First-principles data

Q: What does PBE+U give for K2Ni4O7Zn2 in #136?
A: The cell parameter a is 9.463 Å and the cell parameter along the c axis is 4.175 Å.

Q: What does DFT (PBE) give for Ag5CuIn2 in #25?
A: The cell volume per atom is 18 A^3/atom.

Task: estimate the DFT (PBE) result for Ag2P in #191.
Answer: cell volume per atom 18 A^3/atom

Task: estimate the revPBE result for a sheet of S2V (remark: doubtful).
Answer: magnetic moment per atom 0.2 μB/atom

Q: What does DFT (PBE) give for D0a MoNi3 (+1.5% shear strain between [010] and [001])?
A: The calculated energy band gap is 0.0 eV.

Q: What does HSE06@PBE give for a sheet of Hf3Se5Te (-0.8% uniaxial strain along a shortest lattice vector)?
A: The valence band maximum below the vacuum level is 5.6 eV.

Q: What does DFT (PBEsol) give for AgRu2Ta in #225?
A: The density of states within about 0.2 eV of the Fermi energy is 1.374 states/eV per atom and the mean Fermi velocity ⟨v_F⟩ is 2.880 10⁵ m/s.

Task: estimate the DFT-LDA result for MoSSe in #164.
Answer: average electron effective mass 0.59 m_0

Q: What does DFT (PBEsol) give for Co2NiRh in #65?
A: The density of states within about 0.2 eV of the Fermi energy is 1.242 states/eV per atom, the mean Fermi velocity ⟨v_F⟩ is 3.096 10⁵ m/s, the spin polarisation in the vicinity of the Fermi level is -46.31 %, the largest atomic spin magnetic moment is 1.625 μ_B, the direction-averaged ω_p is 6.477 eV and the orientation-averaged ρλ product is 5.157 10⁻¹⁶ Ω m².

Q: What does DFT (PBE) give for Co3Fe2Pd in #156?
A: The cell volume per atom is 12 A^3/atom.

Task: estimate the DFT-LDA result for ordered HgBr0.5I0.5 in #107 (+3% biaxial strain in the (110) plane).
Answer: cell volume per atom 32 A^3/atom

Q: What does MEAM (force field) give for LiMg in #187 (remark: without LO-TO splitting)?
A: The highest Γ-point phonon frequency is 229 cm⁻¹.

Task: estimate the HSE06@PBE result for ordered Al0.5Ga0.5P0.75As0.25 in #6 (at 2 GPa).
Answer: calculated energy band gap 1.9 eV

Task: estimate the DFT (PBE) result for Bi2S6Ti in #43.
Answer: calculated energy band gap 1.1 eV

Task: estimate the DFT (PBE) result for Ni2Pt in #139 (+0.8% uniaxial strain along [110]).
Answer: mean transverse strain ε_trans -0.310 %

Task: estimate the r2SCAN meta-GGA result for MnNbO4 in P2/c (remark: not the ground state).
Answer: magnetic moment per atom 0.7 μB/atom